Computed values

BaSrLuBiO6 (space group F-43m) / r²SCAN+D3(BJ) / ⟨ε_∞⟩ 4.396 / directionally averaged long-wavelength refractive index 2.097 / extraordinary minus ordinary refractive index 0.000
HfInZn (space group P4/nmm) / PET-MAD-S 1.6 (machine-learned potential) / volume per atom 20.5 Å^3/atom
BNbO4 (space group F-43m) / DFT-PBEsol / lowest zone-center optical phonon frequency (negative if imaginary) 34.23 cm^-1 / ⟨ε_∞⟩ 2.831 / directionally averaged long-wavelength refractive index 1.683 / extraordinary minus ordinary refractive index 0.000
Sr3SnSe4 (space group Cmmm) / DFT-PBEsol (remark: without LO-TO splitting) / maximum zone-center phonon frequency (no LO-TO splitting) 164 cm^-1
KNa2POS3 (space group Cm), +1.5% biaxial strain in the (001) plane / DFT (r2SCAN) / E_strained − E_unstrained 1.006 meV per atom / ⟨σ_∥⟩ (tension positive) 0.470 GPa
wurtz-kesterite Ag2ZnSiS4, under uniaxial strain of -1% in the [001] direction / DFT (LDA) / volume per atom 19.8 Å^3/atom
ordered LiAl0.5Ga0.5S1.5Se0.5 (space group P1) / DFT (r2SCAN) / m_e* 0.43 mₑ
Re2N (space group P63/mmc) / hybrid DFT (HSE06) / heat of formation -0.01 eV/atom [measured: Re2N (phase not stated): formation enthalpy = 1 kcal/mol (298 K)]